First-principles data

| Crystal | Case | Method | Remark | Result |
|---|---|---|---|---|
| Cu(111) (clean surface) | ordered monolayer of the carboxylic acid C7H6O2 (R-COOH → RCOO* + ½ H2, R = phenyl), 3.64 molecules/nm², 1 per cell | rev-vdW-DF2 | this kind of calculation missed its lab check; such tilts were far too large | θ_tilt of the chains (vs surface normal) 29 degrees |
| aqueous cleavage of the Si-O bond of Si(OH)2-O in the ring Si(OH)2O(SiH2O)3 (a cluster model of SiO2) by acid hydrolysis with H3O⁺ | 3 additional explicit water molecules, 1 M etchant, associative mechanism | ωB97M-V/SMD//B3LYP-D4 | this method missed its lab check; probably too high, as the hydronium must stay beside the bond | ΔG(separated reactants → reactant complex) at 25 °C 41.1 kJ mol⁻¹; Gibbs free energy of the first intermediate (adduct) relative to the separated reactants at 25 °C 84.3 kJ mol⁻¹; ΔG(separated reactants → adduct Int2) at 25 °C 87.2 kJ mol⁻¹; Gibbs energy of the third activated complex (breaking of the Si-O bond and transfer of H) minus that of the separated reactants at 25 °C 88.9 kJ mol⁻¹; Gibbs free energy change from the separated reactants to the product complex at 25 °C 57.3 kJ mol⁻¹ |
| low quartz (silicon dioxide) | complex of substitutional F on the O site and substitutional P on the Si site, charge 0, atom: O with 1 P at 1.60 Å and 1 Si at 1.61 Å, 1.5 Å from the defect | r2SCAN ΔSCF | such values missed their lab check | O 1s core-electron binding energy shift (ΔCEBE) relative to the pristine lattice -0.11 eV; initial-state component of the oxygen 1s XPS chemical shift, referenced to the defect-free host 0.19 eV; ΔEB(O 1s) due to final-state effects (vs. the pristine host) -0.30 eV |
| Pbcn Hf0.5Zr0.5O2 (101) slab in vacuum (7 cation layers) | orientation given in the axes of a 4.9 × 5.7 × 5.2 Å cell, Hf planes alternating with Zr planes, both faces clean | r2SCAN+rVV10 | not checked against measurements; the k-mesh can miss a band edge | ionisation potential averaged over the two faces 6.74 eV; electron affinity averaged over both surfaces 2.41 eV; calculated bandgap (counting any surface states) 4.3 eV |
| rearranged form of bare β-Si3N4(0001), after replacing 2 N by 3 O at 4.0 places per nm² | reaction 2 N(surface) + 3 H2O(g) → 3 O(surface) + 2 NH3(g), 1.50 nm² cell | rev-vdW-DF2//r2SCAN+rVV10 | not checked against measurements; a rebuilt layer, which a real surface needn't reach; its edge-sharing tetrahedra may be unusually reactive | average ΔE of reaction over the coverage range from zero to the present coverage -5.10 eV; average reaction energy from 2.7 per nm² to this coverage -5.05 eV |
| oxygen vacancy with 2 incorporated hydrogen atoms near the interface of amorphous HfO2 on amorphous InGa3Zn2O8 | 6.3 Å deep in a-InGa3Zn2O8, measured from interface 1 | r2SCAN | one site in one model; a nearby site is lower; a lower state of another sort isn't counted; a lower structure may be missing; the passivant doesn't stay bonded at the defect; the defect moves or rebonds away from this site; includes a wider rearrangement of the stack; not checked against measurements | interstitial-H binding energy (positive if bound) relative to 2 separate H_i 4.9 Å into amorphous InGa3Zn2O8, Fermi energy at the a-InGa3Zn2O8 VBM -0.39 eV; binding energy, positive = bound, referenced to 2 separate H interstitial atoms 4.9 Å into the amorphous InGa3Zn2O8, at EF = E_mid(a-InGa3Zn2O8) -0.39 eV |
| isolated neutral Ca–Rb atom pair | head-on impact, CM-frame energies, lowest electronic state obtained | scalar-relativistic PBE0 | not checked against measurements | distance of closest approach at 1000 eV 0.550 Å; distance of closest approach at 3000 eV 0.3788 Å |
| zinc-blende silicon carbide | substitutional Mo on the Si site, neutral charge state, spin moment 2 μB, defect density 1×10²⁰ cm⁻³ | PBEsol (partly with r2SCAN force constants) + T-matrix and Boltzmann transport | the same calculation in r2SCAN missed its lab check; leaves out scattering by the defect's spin or reorientation; from a small supercell, whose images affect the defect strongly | mean phonon scattering rate at 2 THz due solely to defect-induced IFC changes 0.14 ns⁻¹; mean phonon scattering rate at 3 THz due solely to defect-induced IFC changes 0.82 ns⁻¹; mean phonon scattering rate at 4 THz due solely to defect-induced IFC changes 3.5 ns⁻¹; mean phonon scattering rate at 6 THz due solely to defect-induced IFC changes 140 ns⁻¹; mean phonon scattering rate at 8 THz due solely to defect-induced IFC changes 110 ns⁻¹; mean phonon scattering rate at 12 THz due solely to defect-induced IFC changes 57 ns⁻¹ |
| SiH3(NiPr2) on the fully Si–CH3 terminated Si(111) surface | undissociated, 0.87 molecules/nm² | ωB97M-V//r2SCAN+rVV10 | not checked against measurements | energy of adsorption, negative when adsorption is favorable -0.49 eV |
| trimethylsilyl chloride on clean Co(0001) | undissociated, 1.19 molecules/nm² | rev-vdW-DF2 | at best metastable, as a reacted form is lower in r2SCAN+rVV10 | shortest Cl-Co bond length between adsorbate and surface 2.53 Å |
| reduced-density amorphous InGaZnO4 (ρ = 5.24 g cm⁻³) | Ga atom (bonded to 4 O; 3.63 Å from the defect) at an O vacancy holding one H (charge +1; as H on metal; the missing O was bonded to 2 In, 1 Ga and 1 Zn; nearest metals Ga at 1.8 Å, Zn at 2.0 Å, In at 2.5 Å, In at 3.1 Å and In at 3.7 Å) | r2SCAN | not checked against measurements; a learned potential made the glass; without the cell's charged background, about 0.2 eV higher per unit of positive charge; with the core hole its sign may differ | Ga 1s BE shift (initial state only) vs. mean Ga BE of the defect-free film 0.18 eV; defect-induced initial-state shift in the Ga 1s binding energy of the same atom 0.18 eV |
| B substituting for Si at the coincidence interface of Si-terminated NiSi2(111) with Ti-terminated TiN(111) | one solute per 0.88 nm² of interface, lattice-matched at 7:12 surface cells with a 10.9° twist, mismatch strain of -2.8% and -2.8% taken up by TiN | r2SCAN | not checked against measurements; an idealized interface, with no sites tried inside the TiN; the conductor would break within itself first | segregation energy at the TiN fracture surface relative to substitutional solute in bulk NiSi2 (negative if favourable) -0.01 eV |
| fcc gold bicrystal with a Σ3 (112) symmetric tilt boundary, common axis [1-10] | - | r2SCAN | - | radius of the largest sphere that contains no nucleus 2.20 Å |
| the aqueous cleavage of the Ta-O bond of TaO(OH)2-OTaO(OH)2 (a cluster model of Ta2O5) by HF2⁻ with NH4⁺ | 3 further explicit waters, etchant at 1 mol/L, its parts already together, a path on which the metal first binds the new group | ωB97M-V/SMD//B3LYP-D4 | this method missed its lab check; the change with temperature is unreliable; rough, as its top isn't a saddle; the metal has fewer neighbors than in many solids, so may react far more easily than its film; the metal may hold too few waters; ωB97M-V's barriers on metals are below measured ones; forms with a further bridge, which can be much lower, were left out | overall free-energy barrier ΔG‡ (80 °C, largest climb from the reactants or any earlier minimum) 69.3 kJ mol⁻¹; log10 of the Eyring rate constant per bond (s⁻¹) at 80 °C and 1 M preassociated etchant 2.6 |
| adsorbate-free Mo (110) facet | surface Mo atom (bonded to 10 Mo, and to C of the adsorbate; level with the adsorbate-free surface's top heavy atom; one of 2 alike) beside the adsorbed product of the step Co(C5H5)(CO)* → Co(C5H5)* + CO* (earlier: CoCp(CO)2 dissociates at its bond to CO), coverage 0.89 × 10¹⁴ cm⁻² | PBEsol ΔSCF on r2SCAN+rVV10 geometries | its lab check passed, but had no case like this; the product may have lower forms | molybdenum 3d5/2 electron binding energy below the Fermi level after calibration against a single experimental peak 227.70 eV; EB(Mo 3d5/2) − EB(substrate Mo 3d5/2) -0.19 eV |
| aqueous reaction H2O + H8OSi4 (SMILES O[SiH]1[SiH2][SiH2][SiH2]1) → SiH(OH)2(SiH2SiH2SiH3) | 1 mol dm⁻³ in pure water, undissociated forms, no explicit solvent | ωB97M-V/C-PCM//B3LYP-D4 | checked against only a few measurements | Gibbs free energy change for the reaction at 25 °C -130.6 kJ mol⁻¹ |